Al$_2$CuTi (space group Cm, no. 8)
functional: DFT-HSE06
density of states within about 0.4 eV of the Fermi level: 0.496 states/eV per atom

CuPt$_5$P (space group P4/mmm, no. 123)
functional: DFT-r2SCAN
density of states within about 0.4 eV of the Fermi level: 0.702 states/eV per atom